First-principles data

At the r2SCAN+D3(BJ) level, trigonal VReS3Te (P3m1) shows a calculated energy band gap of 0.00 eV. At the PBEsol+D3 level, orthorhombic Hg5S2Se3 (Imm2) shows a calculated energy band gap of 0.00 eV. According to HSE06, tetragonal Cu3RhHf2 (P4mm) has a calculated energy band gap of 0.00 eV. According to HSE06, Ti2WRh (P4/mmm) has a calculated energy band gap of 0.00 eV. According to optB86b-vdW, Pt4P3N5 (R3) has a calculated energy band gap of 0.32 eV. According to LDA, monoclinic CaO2 (C2/c) has a calculated energy band gap of 3.02 eV. At the mBEEF level, MnP-type PtSi (+2% [001] uniaxial strain, lateral dimensions fixed) shows a calculated energy band gap of 0.00 eV. Experimentally, unstrained PtSi (B31, Pnma) has a band gap of 0 eV (a metal, no gap). According to HSEsol, tetragonal AgLa3N3 (P4/mmm) has a calculated energy band gap of 0.00 eV.